Computed values

lizardite (H₄Mg₃O₉Si₂) (P31m, No. 157)
functional: r2SCAN+rVV10
remark: without LO-TO splitting
top zone-centre optical mode: 3852 1/cm

lanthanum magnesium tin sulfide La₆MgSn₂S₁₄ (P3, No. 143)
functional: r²SCAN
remark: without LO-TO splitting
top zone-centre optical mode: 395 1/cm

α-ferrous sulfate
functional: r2SCAN+U
remark: without LO-TO splitting
top zone-centre optical mode: 1222 1/cm

ZnCrO₄ (zinc chromate) (Cmcm, No. 63)
functional: r²SCAN
remark: without LO-TO splitting
top zone-centre optical mode: 983 1/cm

FeAlO3 (Pna21)
functional: r2SCAN+U
remark: without LO-TO splitting
top zone-centre optical mode: 821 1/cm

AsCuIn₂S₂ (I4̄m2, No. 119)
functional: r²SCAN
remark: without LO-TO splitting
top zone-centre optical mode: 306 1/cm

strontium palladium oxide Sr₂Pd₃O₈ (R3̄m, No. 166)
functional: r²SCAN
remark: without LO-TO splitting
top zone-centre optical mode: 609 1/cm

Y-Au compound YAu (Cmcm, No. 63)
functional: r²SCAN
remark: without LO-TO splitting
top zone-centre optical mode: 156 1/cm